DFT results

Within MN15, SnPbGe2Si8 (P1) (+1.2% biaxial strain in the (010) plane) is found to have a calculated E_g^dir of 2.124 eV.